DFT results

* tetragonal KAg<sub>2</sub>SbS<sub>4</sub> in I-42m, Mn<sub>Ag</sub> defect, substituted fraction x = 1/8: MACE-MPA-0 (machine-learned potential) substitution energy E<sub>sub</sub> -0.56 eV
* trigonal CdZnSSe(11-20) in P3m1, 4.1 Å thin film: LDA valence band maximum below the vacuum level 6.26 eV
* tetragonal TaCo<sub>2</sub>Al(110) in P4/mmm, 5.9 Å thin film: GGA-PBE work function 4.13 eV
* HfZrO4 in P-4m2, neutral Zr vacancy, 24-atom cell, from the pure elements: GGA-PBEsol (remark: doubtful: it includes the strain energy of another functional's geometry) E<sub>f</sub> 16.68 eV